DFT results

[DFT-LDA] YGaAl2N4 (space group C2/m, #12), +1% uniaxial strain along [100], other dimensions held: electron effective mass m* = 0.43 m0
[DFT (PBEsol)] CsW3O9 (space group P6/mmm, #191), at 7.5 GPa: relative volume change = -3.712 %
[MACE-MPA-0 (machine-learned potential)] AlMo (space group Cmmm, #65): lowest optical phonon frequency at Γ (imaginary shown as negative) = 93.00 cm-1
[DFT-LDA] VPt3Se8 (space group P2/m, #10): D(E) averaged from about 0.4 eV below to about 0.4 eV above E_F = 0.427 states/eV per atom, spin polarisation near the Fermi level = 47.82 %, max. atomic spin moment m_s = 1.344 μB